DFT results

β-Si3N4(0001) with 6.0 NH2 and 6.0 NH per nm², reaction Hf-N-H* + TaCl5 → Hf-N-TaCl4* + HCl (next cycle's ligand exchange; following N-H* + HfCl4 → N-HfCl3* + HCl and then N-HfCl3* + NH3 → N-HfCl2(NH2)* + HCl and then N-HfCl2(NH2)* + NH3 → N-HfCl(NH2)2* + HCl and then N-HfCl(NH2)2* + NH3 → N-Hf(NH2)3* + HCl; the grafted Hf is bonded to one N and two NH2 of the surface), 1.50 nm² cell by HSE06-D3(BJ)//r²SCAN+rVV10 (remark: r2SCAN+rVV10 missed its lab check on barriers; a higher saddle may lie on the way; other bonds change too; the path ends above the lowest product, and the step's own rise may be far lower) -> overall barrier (largest rise from any state to a later one, desorption included) 1.76 eV
α-cristobalite SiO2(101) with 4.9 single silanols per nm², reaction O-GeI3* + H → O-GeI2* + HI (ligand's removal by a hydrogen atom; following O-H* + GeI4 → O-GeI3* + HI; the grafted Ge is bonded to one O of the surface), 1.63 nm² cell by rev-vdW-DF2//r²SCAN+rVV10 (remark: not checked against measurements; no saddle was found) -> overall barrier (largest rise from any state to a later one, desorption included) 0.35 eV
outward diffusion of O at the ferromagnetic Co(0001) surface, the most weakly bound atom of an adsorbed layer of 4.2 O atoms/nm² (2 per cell), with the others left on the surface, from its most stable site 2.15 to 4.3 Å deep to that up to 2.15 Å deep by BEEF-vdW on rescaled rev-vdW-DF2 geometries (remark: not checked against measurements; a lower route may have been missed) -> overall barrier (without zero-point energy) 1.37 eV
otherwise H-covered Si(001)-2×1, reaction SnH3* + H* → SnH2* + H2(g) (elimination from an adsorbed fragment; the group's H leaves with the other site's H) at the two atoms of one dimer (Ge-SnH3 and Ge-H), 2.36 nm² cell by HSE06-D3(BJ)//r²SCAN+rVV10 with a ωB97M-V cluster correction (remark: not checked against measurements; the path ends above the lowest product, and the step's own rise may be far lower; the path's product lies well above the lowest) -> overall barrier (largest rise from any state to a later one, desorption included) 1.90 eV
fluorinated β-Ga2O3(010) with 11.6×10¹⁴ F/cm², ligand transfer F* + CH3COCl → Cl* + CH3COF, which hands Cl to a top Ga atom (originally bonded to 3 F and 2 O), 1.37 nm² slab cell by r²SCAN+rVV10 (remark: this method missed its lab check on barriers; a lower path may exist; a more strongly bound state lies off this path; the barrier may be largely the molecule's release from another site; the ligand ends on another atom; the saddle covers only part of the step; the surface is metastable, as it has a lower form) -> overall barrier (largest rise from any state to a later one, desorption included) 0.70 eV
diffusion of subsurface O toward the Si/Ti-terminated TiSi(210) surface, axes b < c < a, the most weakly bound atom of an adsorbed layer of 10.3 O atoms/nm² (10 per cell), with the others left on the surface, from its most stable site 2.15 to 4.3 Å deep to that up to 2.15 Å deep by rev-vdW-DF2 (remark: not checked against measurements) -> overall barrier (without zero-point energy) 0.66 eV, zero-point correction to the barrier 0.01 eV, rate prefactor (300 °C) 4.3e+12 s⁻¹
outward diffusion of S at the Ti(0001) surface, 1.9 S atoms/nm², from its most stable site up to 2.15 Å deep to that on the surface by RPBE on rescaled rev-vdW-DF2 geometries (remark: not checked against measurements; magnetic, but relaxed without spin; a whole plane shifted sideways, so it may depend on the slab's size) -> overall barrier (without zero-point energy) 0.18 eV
inward diffusion of C at the Al/Ru-terminated RuAl(110) surface, 1.3 C atoms/nm², from its most stable site up to 2.15 Å deep to that 2.15 to 4.3 Å deep by rev-vdW-DF2 (remark: not checked against measurements) -> overall barrier (without zero-point energy) 1.68 eV, zero-point correction to the barrier -0.02 eV, rate prefactor (300 °C) 8.5e+12 s⁻¹
monoclinic HfO2(-111), hydroxylated with 2.3 nm⁻² terminal OH, 2.3 nm⁻² bridging OH and 2.3 nm⁻² H2O, reaction O-H* + ZrCp(NMe2)3 → O-Zr(C5H5)(NMe2)2* + HNMe2 (first ligand exchange), in-plane supercell area 1.31 nm² by r²SCAN+rVV10 (remark: this method missed its lab check on barriers; includes a rearrangement after desorption) -> overall barrier (largest rise from any state to a later one, desorption included) 0.20 eV
near-surface diffusion of atomic O into the Ru(10-11) slab, 4.5 O/nm² (3/cell), weakest-bound adatom, surface → subsurface (≤ 2.15 Å deep), most stable site of each, rest on the surface by rev-vdW-DF2 (remark: not checked against measurements) -> overall barrier (without zero-point energy) 3.06 eV, zero-point correction to the barrier 0.01 eV, rate prefactor (300 °C) 4.2e+12 s⁻¹
inward diffusion of B at the Co/Si-terminated CoSi2(110) surface, 1.2 B atoms/nm², from its most stable site up to 2.15 Å deep to that 2.15 to 4.3 Å deep by BEEF-vdW on rescaled rev-vdW-DF2 geometries (remark: not checked against measurements; a host atom moved far off its site; a lower route may have been missed; the saddle leads to a state with a displaced host atom) -> overall barrier (without zero-point energy) 1.55 eV
fluorinated bixbyite In2O3(111) with 3.4 F/nm², ligand transfer F* + AlCl(CH3)2 → CH3* + AlFCl(CH3), which hands CH3 to a top In atom (originally bonded to 3 O and 3 F; already with 2 CH3 in place of as many F; already 2.7 Å from its original site), 1.78 nm² slab cell by RPBE//r²SCAN+rVV10 (remark: r2SCAN+rVV10 missed its lab check on barriers; other bonds change too; the barrier may be largely the molecule's release from another site; the reagent may bind far more strongly at the surface's O) -> overall barrier (largest rise from any state to a later one, desorption included) 1.34 eV